- CoGe2La (space group Cmcm, orthorhombic): SOGGA (remark: doubtful: it includes the strain energy of another functional's geometry) formation energy from the elements -0.76 eV per atom
- Cd3HgMgTe5 (space group Cm, monoclinic): PET-OMat-S (machine-learned potential) compression modulus 34 GPa
- Li (space group Im-3m): AM05 DOS within ~0.4 eV of EF 0.481 states/eV per atom
- (110) Pt5Ti4Zn surface (space group P4/mmm, tetragonal), 7.9 Å film: HSE (remark: doubtful: it includes the strain energy of another functional's geometry) surface energy γ 2.10 J/m²
- HfPo (space group P63/mmc): HSE (remark: doubtful: it includes the strain energy of another functional's geometry) formation energy from the elements -0.25 eV per atom
- LaRhSi (space group P213): PBEsol+DMFT largest paramagnetic-state d-shell local moment at long times 0.034 μ_B, maximum equal-time d-shell moment 1.145 μ_B, quasi-particle mass in units of the bare band mass 1.028
- HgSb2 (space group P-3m1, trigonal), N_i⁰, 27-atom cell, Sb-rich: GGA-PBEsol energy of formation 1.67 eV
- Bi2Pd3S2 (space group I213, cubic), Pd_Bi⁰, 28-atom cell: r²SCAN mean outward NN displacement Δr around the defect 0.040 Å, maximum host-atom displacement Δr_max 0.071 Å
- silver bismuth tungstate (space group C2/m, monoclinic), V_O⁰ (site 1 of 5), 24-atom cell: GGA-PBEsol maximum host-atom displacement Δr_max 1.354 Å
- Ba2RuN2 (space group I4/mmm), Lu substituting for Ba, 1 in 10: HSE (remark: doubtful: it includes the strain energy of another functional's geometry) substitutional energy -0.32 eV
- Au2Cu3InSn6 (space group Cm, monoclinic): HSE DOS within ~0.4 eV of EF 0.298 states/eV per atom
- Pd2Pt2Sc2Zn3 (space group Cm, monoclinic): PET-OMat-S (machine-learned potential) formation energy from the elements -0.80 eV per atom